## nitrided Si(110)/SiO2 stack, Si atom (bonded to 4 O at 1.60 to 1.63 Å; 2.4 Å into the amorphous SiO2 from the interface) in a stack
DFT-HSE06 results
remark: one small model of the interface
IAO-derived net atomic charge q(Si) in the ground state: 1.83 e

## SiO2/4H-SiC(11-20) interface, Si atom (bonded to 3 O at 1.55 to 1.56 Å; 2.0 Å from the defect's centre; 3.7 Å into the amorphous SiO2 from the interface) at an O vacancy (charge +2; 4.0 Å into the amorphous SiO2 from the interface) in a stack
DFT-HSE06 results
remark: one small model of the interface
IAO-derived net atomic charge q(Si) in the ground state: 1.92 e

## HfO2/SiO2 on a (110)-oriented silicon substrate, Si atom (bonded to 4 O at 1.61 to 1.63 Å; 2.4 Å into the amorphous SiO2 from the Si/SiO2 interface at the channel's lower face) in a stack
DFT-HSE06 results
remark: one small model of the interface
IAO-derived net atomic charge q(Si) in the ground state: 1.81 e